Computed values

MoS2 (moly disulfide), S PKA, 2H, PKA with 3 Mo neighbours, 150 atoms, T = 0 K, r2SCAN+rVV10 lattice, direction [-0.18 -0.82 1 0.12], 50° from the closest bond vector, passing 0.8 Å from the Mo atom 3.9 Å ahead | r2SCAN molecular dynamics | greatest kinetic energy of any other atom (after a recoil of 22.6 eV) 3.1 eV | greatest kinetic energy of any other atom (after a recoil of 24.8 eV) 3.5 eV